- LiMgI3 (R3, #146): r2SCAN+rVV10 ρ_calc 4.39 g/cm^3, ΔE vs. competing phases 14 meV/atom, cohesive energy of the solid 2.83 eV atom⁻¹
- AlOCl (Pmmn): r2SCAN+D4 static dielectric constant 6.3